Computed values

With optB88-vdW//r²SCAN+rVV10, we obtain for the reaction Hf(NMe2)4 → C8H23HfN4* + H* (by C-H scission; Hf(NMe2)4 = tetrakis(dimethylamido)hafnium) on bare Ru(0001) slab (1.01 nm² cell) (remark: not checked against measurements) an adsorbed-product state energy with respect to the isolated reactants of -3.55 eV.